compound & symmetry & case & theory & remark & result \\
\hline
sapphire (Al$_{2}$O$_{3}$) & - & $\mathrm{H_{i}}$–$\mathrm{Zn_{Al}}$, charge +1, spin 1/2, about C1 symmetry, nucleus: Al with 6 O at 1.84 to 1.95 Å, 1.93 Å from the atom with the most spin & r2SCAN on HSE06 geometries & the isotropic part lacks core polarization & isotropic ²⁷Al hyperfine coupling a -14.2 MHz; axial ²⁷Al hyperfine coupling b (A∥ = a + 2b) 0.71 MHz \\
O vacancy near the interface of SiO$_{2}$ on a Si$_{0.5}$Ge$_{0.5}$(001) layer strained to the Si lattice & - & 0.9 Å into the Si0.5Ge0.5 from interface 1, total charge 0, reaction: Si-Si + HF → Si-F + H-Si & RPBE & one path at one site in one model; not checked against measurements & energy of the transition state relative to the neutral site alone and HF in the gas 1.26 eV; energy of the final state relative to the neutral site alone and HF in the gas -0.78 eV \\
V_O containing one H in amorphous In_1Ga_1Sn_1O_x & - & 6 potential electron traps sampled, Fermi level at the conduction band bottom & HSE06 & a learned potential made the glass; not checked against measurements & share of sites whose stable charge is +1 100 % \\
hexagonal La2O3 & P-3m1 & Ge on La's site next to N on O's site, charge +1, spin 1/2, on the O site with 4 La at a mean 2.39 Å, about C1 symmetry, nucleus: La with 6 O at 2.33 to 2.64 Å and 1 N at 3.26 Å, 3.26 Å from the atom with the most spin & DD-PBE0 on HSE06 geometries & this charge is never the stable one & net spin on the atom (in its Voronoi cell) 0.000 electrons \\
ordered In$_{0.5}$Ga$_{0.5}$As & - & Ga recoil, CuAu-type ordered zincblende, As_4 first-neighbour shell, 144 atoms, T = 0 K, direction [-0.41 -1 -0.02] at 41° to the closest bond, passing 1.3 Å from the As atom 4.7 Å ahead & r2SCAN molecular dynamics & - & greatest kinetic energy of any other atom (after a recoil of 20.6 eV) 7.2 eV; greatest kinetic energy of any other atom (after a recoil of 22.6 eV) 8.5 eV; greatest kinetic energy of any other atom (after a recoil of 24.8 eV) 10.0 eV \\
NiAl (CsCl structure) Σ3 (111)[1$\bar{1}$0] STGB containing W substituted for Ni & - & 3.52 at/nm² of solute & r2SCAN & - & shortest W-Al distance 2.53 Å; shortest W-Ni distance 2.66 Å; Bader charge of the W solute -2.45 e; expansion normal to the boundary, relative to the clean one 0.14 Å \\
a-As$_{2}$Se$_{3}$ & - & reaction Se-Se + H2 → Se-H + H-Se of one molecule with one Se-Se bond, at one 2.37 Å bond picked for a low product, with the attacked Se bonded to 1 Se and 1 As, and the leaving Se to 1 Se and 1 As at an angle of 97° to the bond & r2SCAN+rVV10 & barely checked against measurements; a learned potential made the glass; other bonds change too; probably about 0.2 eV too low, to judge by coupled cluster on molecules & transition-state energy (relative to the free gas and the empty glass) 1.85 eV; activation barrier (from the molecule's lowest state beside the bond) 1.64 eV \\
4H-SiC & P6$_{3}$mc, #186 & $\mathrm{F_{C}}$–$\mathrm{C_{Si}}$, hk pair with h on the Si sublattice and k on the C sublattice, net magnetic moment 1 μB when the charge is 0 and 0 μB when it is -1 & HISS & such values missed their lab check & emission width at 0 K (hole capture at charge -1) 0.62 eV \\
amorphous gallium zinc oxide with an atomic Ga:Zn ratio of 1:1 & - & Zn atom (bonded to 5 O; 2.56 Å from the defect) at interstitial H (charge +1; as a hydroxyl; nearest metals Ga at 2.4 Å, Zn at 2.6 Å, Zn at 2.6 Å, Ga at 2.6 Å and Zn at 2.7 Å) & r2SCAN & not checked against measurements; a learned potential made the glass; without the cell's charged background, about 0.2 eV higher per unit of positive charge; with the core hole its sign may differ & initial-state Zn 1s binding-energy shift (relative to its element's mean in the defect-free film) 0.25 eV; initial-state Zn 1s binding-energy shift (relative to the same atom without the defect) 0.11 eV \\
SnO & P4/nmm, #129 & brittle cleavage parallel to the (001) crystallographic plane, litharge-type, fracture between atomic planes spaced 2.48 Å, with Sn as the top layer of both halves & r2SCAN+rVV10 & on a k-mesh that may miss the band edges & calculated band gap (at a rigid opening of 0.15 Å) 0.10 eV; calculated band gap (at a rigid opening of 0.3 Å) 0.15 eV; calculated band gap (at a rigid opening of 0.45 Å) 0.18 eV; calculated band gap (at a rigid opening of 0.6 Å) 0.22 eV; calculated band gap (at a rigid opening of 0.8 Å) 0.25 eV; calculated band gap (at a rigid opening of 1.05 Å) 0.28 eV \\
OsSi & Pm-3m & free-standing 0.94 nm diameter [100] nanowire, 16 atoms per repeat, as Os8Si8, 300 K, current along the wire & PBEsol on rescaled r2SCAN geometries & not checked against measurements; functionals differ widely on its moments; its moments gain little, and may vanish with more k-points & ballistic conductance (Fermi level shifted by -0.2 eV) 8.82 G₀; ballistic conductance (Fermi level shifted by -0.1 eV) 8.82 G₀; ballistic conductance (Fermi level shifted by +0.1 eV) 9.29 G₀; ballistic conductance (Fermi level shifted by +0.2 eV) 9.22 G₀ \\
C & Fd-3m & Nb on C's site, charge -1, spin 1, about Td symmetry, nucleus: Nb with 12 C at 1.90 to 2.59 Å, part of the defect and with the most spin & HSE06 & - & net spin on the atom (in its Voronoi cell) 1.252 electrons; net s spin on the atom (in its PAW sphere) 0.014 electrons; net p spin on the atom (in its PAW sphere) 0.005 electrons; net d spin on the atom (in its PAW sphere) 1.336 electrons \\
V_Al near the interface of coherently strained Al$_{0.25}$Ga$_{0.75}$N on GaN(0001) & - & 1.0 Å inside Al$_{0.25}$Ga$_{0.75}$N, measured from interface 2 with the N-polar (000$\bar{1}$) face of GaN, bonded to 4 N & HSE06 & one site in one model; the defect moves or rebonds away from this site; a broken-symmetry spin state; this method missed its lab check & effective correlation energy U (charge +2) 0.01 eV; effective correlation energy U (charge +1) -0.25 eV \\
gaseous Mo(NtBu)F & - & name: (tert-butylimido)fluoromolybdenum & G0W0@ωB97X-D3(BJ)//ωB97X-D3(BJ) & not checked against measurements & binding energy of occupied level 13 (counted from the highest, with levels of like energy grouped) 14.3 eV; binding energy of occupied level 14 (counted from the highest, with levels of like energy grouped) 15.5 eV; binding energy of occupied level 15 (counted from the highest, with levels of like energy grouped) 16.0 eV; binding energy of occupied level 16 (counted from the highest, with levels of like energy grouped) 18.0 eV; binding energy of occupied level 17 (counted from the highest, with levels of like energy grouped) 22.6 eV; binding energy of occupied level 18 (counted from the highest, with levels of like energy grouped) 23.1 eV \\
reaction of [Ge(C$_{6}$H$_{4}$O$_{2}$)(OH)$_{3}$]⁻ with C$_{6}$H$_{6}$O$_{2}$ in water to give [Ge(C$_{6}$H$_{4}$O$_{2}$)$_{2}$(OH)(H$_{2}$O)]⁻ and H$_{2}$O & - & ligand, in any protonation state: catecholate & r2SCAN-D4/SMD//B3LYP-D4 with 12 explicit outer waters & not checked against measurements, and ωB97M-V/SMD's mean absolute error on binding constants is 2.5 log units & log10 of the equilibrium constant at 25 °C 7.6 \\
GaAlSb2 & P-4m2 & Ni on Ga's site, an ordered alloy & r2SCAN+rVV10 with HSE06 band edges & a charge may not be stable; this method missed its lab check & lowest stable charge -2 e \\
one Fe adatom at the triangular-microfaceted B step of the Pt(111) surface & - & - & transition-state theory on RPBE with PBEsol's prefactor & the same calculation in r2SCAN+rVV10 missed its lab check on barriers; the prefactor is assumed, and may be tenfold off & rate per path of descending the step by exchange (25 °C) 660000 s⁻¹; rate per path of descending the step by exchange (100 °C) 1.5e+07 s⁻¹; rate per path of descending the step by exchange (250 °C) 5e+08 s⁻¹; rate per path of descending the step by exchange (400 °C) 3.6e+09 s⁻¹ \\
gaseous Si(OEt)3 & - & name: triethoxosilicon & binary-encounter-Bethe (BEB) theory on Hartree-Fock orbitals with an ωB97M-V threshold & this method missed its lab check & peak total electron-impact ionization cross section 22.7 Å² \\
amorphous InGaZnO_x (In/Ga/Zn molar ratio 1/3/6) & - & O atom (neighbours Ga at 1.81 Å (which has 3 O), Ga at 1.88 Å (4 O), Zn at 1.98 Å (4 O); 2.61 Å from the defect) at an O vacancy holding two H (charge 0; as two H on metals; the missing O was bonded to 2 Ga and 1 Zn; nearest metals Ga at 1.8 Å, Ga at 1.9 Å, Zn at 2.5 Å, Ga at 2.6 Å and Zn at 3.2 Å) & LAK on r2SCAN geometries & such values missed their lab check; a learned potential made the glass & quadrupole coupling C_Q of ¹⁷O 4.67 MHz; field-gradient asymmetry η 0.31 \\
held-flat layered hexagonal AlN with O on the anion sublattice (6.25% of sites) and compensating vacancies on the cation sublattice (2.08% of sites) & - & clamped to the wurtzite phase's (0001) plane at -1% biaxial strain, Al47N45O3 cell & r2SCAN+rVV10 & not checked against measurements & energy relative to the wurtzite film 482.8 meV per formula unit \\
bare tetragonal SrTiO3(001), SrO-ended & - & ordered monolayer of the sulfonic acid C18H38O3S (R-SO3H → RSO3* + H*, R = octadecyl, H* on a surface anion), 3.3 molecules/nm², 1 per cell & optB88-vdW on rev-vdW-DF2 geometries & this kind of calculation missed its lab check; such changes were mostly too negative & change in work function on coating (the step in the vacuum level, with no band bending) 1.20 eV \\
AlEt3 adsorbed on bare GaAs(110) & - & intact molecule, surface coverage 0.74 nm^-2 & r2SCAN+rVV10 & partly dissociated, with a bond stretched by over 18% & deformation energy of the surface 0.65 eV; deformation energy of the adsorbate 2.55 eV; interaction energy of the deformed adsorbate and surface -4.79 eV; nonlocal dispersion term of the adsorption energy -0.54 eV \\
N dangling bond (backed by two Ga and one Al) near the interface of Si$_{3}$N$_{4}$ on the polar faces of Al$_{0.25}$Ga$_{0.75}$N & - & 0.8 Å into the Al0.25Ga0.75N from interface 2, the N face, (000-1), of Al0.25Ga0.75N against Si3N4, total charge 0, reaction: N-H → bare N + H on a nearby anion & r2SCAN & one path at one site in one model; only H's modes are counted; not checked against measurements & zero-point correction to the forward barrier (with hydrogen) -0.157 eV; zero-point correction to the forward barrier (with deuterium) -0.111 eV; zero-point correction to the reverse barrier (with hydrogen) -0.157 eV; zero-point correction to the reverse barrier (with deuterium) -0.111 eV; zero-point correction to the reaction energy (with hydrogen) 0.000 eV; zero-point correction to the reaction energy (with deuterium) 0.000 eV \\
reaction Rh(MeCp)(chd)* → Rh(cyclo[C(CH2)CHCHCHCH])(chd)* + H* on Rh(211) precovered with 7.3 CO per nm² & - & 1.78 nm² cell, chd: 1,3-cyclohexadiene & harmonic transition-state theory on r2SCAN+rVV10//rev-vdW-DF2 & the same calculation in rev-vdW-DF2 missed its lab check on clean surfaces' barriers; the barrier may be too high, as the path starts above the reactants' lowest state; the slab's lower magnetic state isn't used; may be too fast, as any rise to the separated fragments isn't counted & log10 of the forward rate constant in s⁻¹ (200 °C) 9.9; log10 of the forward rate constant in s⁻¹ (300 °C) 10.3; log10 of the forward rate constant in s⁻¹ (400 °C) 10.6; log10 of the reaction probability per collision from the gas (300 °C, if the layer doesn't block it) 0.0 \\
borophosphosilicate glass with three B and two P to 14 Si (modelled as Si28B6P4O75) & - & reaction P-O + H2S → P-SH + H-O of one molecule with one P-O bond, at one 1.59 Å bond picked as typical, with the attacked P bonded to 4 O, and the leaving O to 1 P and 1 Si at an angle of 129° to the bond, with the molecule beside it, before it reacts & r2SCAN+rVV10 & the glass is a bond-switching model & Bader charge of the attacked P 3.76 e; Bader charge of the leaving O -1.60 e; Bader charge of the molecule's S 0.09 e; Bader charge of the transferred H -0.03 e \\
amorphous InGaZnO_x (In/Ga/Zn molar ratio 1/3/2) & - & O atom (bonded to 3 Ga and 1 Zn; 2.70 Å from the defect) at an O vacancy with one H 3.6 Å away (charge -1; as H on metal; the missing O was bonded to 1 Ga and 3 Zn; the metals nearest to the vacant site are Zn at 1.2 Å, Ga at 1.6 Å, Zn at 2.4 Å, Ga at 3.0 Å and Ga at 3.5 Å) & r2SCAN & not checked against measurements; a learned potential made the glass; metals trap two of the electrons, and in HSE06 such forms are almost never as stable as charge +1; without the cell's charged background, about 0.2 eV higher per unit of positive charge; with the core hole its sign may differ & initial-state O 1s binding-energy shift (relative to its element's mean in the defect-free film) 0.29 eV; initial-state O 1s binding-energy shift (relative to the same atom without the defect) 0.02 eV \\
monoclinic (P21/c) HfO$_{2}$ with La on 6.25% of cation sites and H on 3.12% of anion sites & - & zero external stress, random alloy modelled by one Hf$_{30}$La$_{2}$O$_{62}$H$_{2}$ SQS & r2SCAN+rVV10 & - & effective coordination number of La 6.5; mean bond length of La 2.330 Å; effective coordination number of Hf 6.7; mean bond length of Hf 2.126 Å; effective coordination number of O 3.4; mean bond length of O 2.134 Å \\
Cu & Fm$\bar{3}$m, #225 & complex of two molybdenum atoms replacing two copper atoms, supercell of 108 sites, pair distance 4.41 Å, ideal sites 4.37 Å apart, 2 shared host neighbours & PBEsol on rescaled r2SCAN geometries & the same calculation in r2SCAN missed its lab check on indium's pairs in Cu and Ag; the interaction reaches far, so further shells and periodic images may matter & binding energy (positive if they attract) 0.176 eV \\
amorphous In-Ga-Zn oxide (In:Ga:Zn = 2:3:1) & - & H atom (neighbours Ga at 1.56 Å (which has 3 O); nearest O at 2.25 and 2.35 Å) at interstitial H (charge -1; as H on metal; nearest metals Ga at 1.6 Å, Ga at 2.3 Å, Ga at 2.5 Å, Ga at 2.7 Å and Ga at 3.0 Å) & HSE06 on r2SCAN geometries & such values missed their lab check, which had only other elements; a learned potential made the glass; usually not the lowest form at this charge & quadrupole coupling C_Q of ²H 0.077 MHz; field-gradient asymmetry η 0.17 \\
a free-standing (101) film of 8 cation layers cut from polar orthorhombic (Pca21) Hf0.5Zr0.5O2 & - & polar axis c, Hf and Zr in alternate planes, with 1 × (OH⁻ added on the positive face and H⁺ added on the negative face) per 37 Å² cell & HSE06 on r2SCAN+rVV10 geometries & not checked against measurements; the bare film is only metastable & energy change from the bare film (per pair of charges put on the faces, taking up H2O, negative if favorable) -2.764 eV \\
amorphous indium gallium oxide with an atomic In:Ga ratio of 1:5 & - & O atom (bonded to 2 Ga; 2.83 Å from the defect) at an O vacancy holding one H (charge +1; as H on metal; the missing O was bonded to 1 In and 2 Ga; nearest metals Ga at 1.6 Å, Ga at 2.0 Å, In at 2.5 Å, Ga at 3.3 Å and Ga at 3.6 Å) & HSE06 on r2SCAN geometries & such values missed their lab check; a learned potential made the glass & quadrupole coupling C_Q of ¹⁷O -5.63 MHz \\
GaN(10$\bar{1}$0) surface with each top-layer Ga capped by one NH$_{2}$ and each top-layer N by one H & - & band of the Ga-N stretch of NH bonded to Ga and Si (mixed with the Si-N stretch of NH bonded to Ga and Si; one mode per cell) at the reacting site after the step N-H* + SiMe3(NMe2) → N-SiMe3* + HNMe2, 1.0 nm² per periodic cell & PBEsol & another conformer than in r2SCAN+rVV10; the product may have lower forms & harmonic wavenumber 479 cm-1 \\